When F on O's site next to La on Hf's site in HfO2 (Pca21) (charge +1, spin 1/2, on the O site with 3 Hf at a mean 2.10 Å, about C1 symmetry, nucleus: O with 1 O at 2.07 Å, 2 Hf at 2.09 to 2.10 Å and 1 La at 2.31 Å, with the most spin) is calculated with hybrid DFT (HSE06) (remark: a lower, rearranged state exists; the electron may be partly the host's own), the net p spin on the atom (in its PAW sphere) is 0.451 electrons.
When Ge on Al's site next to Ti on Al's site in wurtzite AlN (P63mc) (charge +1, spin 1/2, about Cs symmetry, nucleus: N with 3 Al at 1.87 to 1.90 Å and 1 Ti at 1.95 Å, 1.95 Å from the atom with the most spin, mean of 2 alike) is calculated with hybrid DFT (HSE06), the net p spin on the atom (in its PAW sphere) is -0.009 electrons.